First-principles data

At the r²SCAN+rVV10 level, the band of the antisymmetric Sn-H stretch of SnH3 bonded to Si (2 modes per cell) at the reacting site after the step SnH4(g) → SnH3* + H* (at an adatom and the nearest rest atom (bare Si and bare Si)) on clean Si(111)-2×2 with adatoms (1.5 nm² cell) (remark: the product may have lower forms) shows an average length of the stretching bonds of 1.713 Å and a Cartesian force constant of the bonded pair projected onto the bond axis of 12.5 eV/Å². According to rev-vdW-DF2, the band of the O-H stretch of hydrogen-bonded OH bonded to Si (the higher in wavenumber of 2 such; one mode per cell) at the reacting site after the step O-H* + Mo(NtBu)2(NMe2)2 → O-Mo(NtBu)2(NMe2)* + HNMe2 on Q³ α-cristobalite SiO2(101) surface (4.9 SiOH nm⁻²) (1.6 nm² cell) (remark: the product may have lower forms) has an average length of the stretching bonds of 0.986 Å. According to r²SCAN+rVV10, the band of the O-H stretch of weakly hydrogen-bonded OH bonded to two Al (the lower in wavenumber of 2 such; one mode per cell) at the reacting site after the step O-H* + SiMe2(NMe2)2 → O-SiMe2(NMe2)* + HNMe2 on hydroxylated α-Al2O3(0001) slab bearing 15.3 bridging OH per square nanometer of surface (1.4 nm² cell) (remark: the product may have lower forms) has an average length of the stretching bonds of 0.957 Å, a Cartesian force constant of the bonded pair projected onto the bond axis of 50.5 eV/Å² and a H-bond length d(H···C) of 2.36 Å. At the rev-vdW-DF2 level, the band of the N-H stretch of hydrogen-bonded NH bonded to two Si (2 modes per cell) at the reacting site after the step N-H* + SiMe2(NMe2)2 → N-SiMe2(NMe2)* + HNMe2 on β-Si3N4(0001) surface terminated with 6.0 NH2 and 6.0 NH per nm² (1.5 nm² cell) (remark: the product may have lower forms) shows an average length of the stretching bonds of 1.035 Å. At the DFT-PBEsol level, the band of the antisymmetric N-H stretch of hydrogen-bonded NH2 bonded to Al (one mode per cell) at the reacting site after the step N-H* + Hf(NMe2)4 → N-Hf(NMe2)3* + HNMe2 on AlN(10-10), with one NH2 on each top Al and one H on each top N (0.9 nm² cell) (remark: the product may have lower forms) shows an average length of the stretching bonds of 1.027 Å. According to DFT-PBEsol, the band of the O-H stretch of hydrogen-bonded OH bonded to Ge (one mode per cell) at the reacting site after the step O-H* + Hf(NMe2)4 → O-Hf(NMe2)3* + HNMe2 on Ge(100)-(2×1), with one OH and one H on each dimer, and every OH on the same side of the row (1.3 nm² cell) (remark: the product may have lower forms) has an average length of the stretching bonds of 1.010 Å. According to r²SCAN+rVV10, the band of the Hf-Cl stretch of Cl bonded to Hf (one mode per cell) at the reacting site after the step HfCl4 → HfCl3* + Cl* on (-111)-oriented monoclinic HfO2 with a bare surface (1.3 nm² cell) (remark: the product may have lower forms) has an average length of the stretching bonds of 2.311 Å and a Cartesian force constant of the bonded pair projected onto the bond axis of 16.0 eV/Å². According to DFT-PBEsol, the band of the antisymmetric Hf-Cl stretch of Cl bonded to Hf (2 modes per cell) at the reacting site after the step Si-H* + HfCl4 → Si-HfCl3* + HCl on H/Si0.5Ge0.5(100)-(2×1) with two H per dimer (one on each atom) (1.2 nm² cell) (remark: one random arrangement of the alloy; the product may have lower forms) has an average length of the stretching bonds of 2.298 Å.